derived from the RPA on formation and cohesion (on r2SCAN's orbitals) gives NaLaNb$_{2}$O$_{7}$ (No. 119) an E$_{form}$(RPA) normalised by the number of O atoms of -4.67 eV.
derived from the RPA on formation and cohesion (on r2SCAN's orbitals) gives GaSbO$_{4}$ (No. 65) an E$_{form}$(RPA) normalised by the number of O atoms of -2.73 eV.